First-principles data

cubic diamond (carbon), (Be_C + S_C) complex, charge -1, spin 1/2, about Cs symmetry, nucleus: C with 4 C at 1.51 to 1.56 Å, 2.96 Å from the atom with the most spin, mean of 2 alike by r2SCAN on HSE06 geometries (remark: in a test radical the isotropic part was over 25% off the all-electron value) => ¹³C Fermi contact term a 31.2 MHz, anisotropic ¹³C HFC A_aniso (A∥ = A_iso + 2A_aniso) 0.80 MHz
3C-carborundum, (B_Si + C_Si) complex, 3C polytype, charge 0, spin 1/2, about Cs symmetry, nucleus: C with 1 C at 1.68 Å and 3 Si at 1.92 to 1.93 Å, 2.55 Å from the atom with the most spin by PBEsol on HSE06 geometries => ¹³C Fermi contact term a 39.6 MHz, anisotropic ¹³C HFC A_aniso (A∥ = A_iso + 2A_aniso) 5.61 MHz, Voronoi spin population of the atom 0.054 electrons